Simulation summary

compound, symmetry, case, method, remark, result
Ga2Ni2Si, "P-3m1, No. 164", (01-12) facet, RPBE, "on (01−12), nearest to Si", "Ea(CO(g) dissociative adsorption, RPBE) 1.76 eV; RPBE activation energy for CO* dissociation 2.72 eV; RPBE transition-state energy for CO dissociation 1.76 eV; final-state energy EFS for CO dissociation (adjacent fragments, RPBE) -0.04 eV"
C2LaRu2, "Fddd, No. 70", (111) facet, RPBE, -, "Ea(CO(g) dissociative adsorption, RPBE) 0.16 eV; RPBE activation energy for CO* dissociation 1.67 eV; RPBE transition-state energy for CO dissociation 0.16 eV; RPBE molecular adsorption energy of CO -1.51 eV; final-state energy EFS for CO dissociation (adjacent fragments, RPBE) -1.06 eV"